An O dopant on a N site (site 1 of 4) in Al2GaN3 in C2/m (substituted fraction x = 1/18) was studied in GGA-PBEsol, where its substitution energy equals -0.71 eV. A P dopant on a C site in ytterbium nickel borocarbide (YbNi2B2C) in I4/mmm (substituted fraction x = 1/5) was studied in r²SCAN (remark: doubtful), where its N(E) within ~0.4 eV of EF equals 1.540 states/eV per atom. Within r2SCAN+rVV10, the (100) surface of Ru2Co3 in C2/m (3.6 Å film) is found to have a calculated band gap of 0.00 eV. A S dopant on a Br site in InBa3Se4Br in Fmmm (substituted fraction x = 1/4) was studied in HSE (remark: doubtful: a missing or small moment may come from starting with too little spin, or none), where its substitution energy equals 2.79 eV. A Sn dopant on a Bi site in BiGaPt5 in P4/mmm (substituted fraction x = 1/4) was studied in GGA-PBEsol, where its substitution energy equals -1.09 eV. ordered Ba1.75Sr0.25GeAs2 in P1 was studied in HSEsol (remark: doubtful: it includes the strain energy of another functional's geometry), where its energy of mixing ΔE_mix (reference states: Ba2GeAs2 and Sr2GeAs2, both in space group P21/c) equals 1.744 meV per atom. Within HSE, the (010) surface of ordered Cd0.25Zn0.75Se0.5Te0.5 in Cm (6.3 Å slab) is found to have a calculated direct band gap of 2.792 eV. Cu8Pt2Rh in C2/m was studied in HSE, where its calculated band gap equals 0.00 eV.